Calculated properties

| compound | symmetry | method | density of states within about 0.2 eV of the Fermi level [states/eV per atom] |
|---|---|---|---|
| L12 AuPd$_{3}$ | - | r²SCAN+SOC | 1.280 |
| MoS$_{3}$SeTi | #8 | rVV10 | 0.615 |
| Al$_{2}$InMgSr | #44 | DFT-HSE06 | 0.223 |
| Mg2WCu3 | P4/mmm | r²SCAN+D3(BJ) | 0.379 |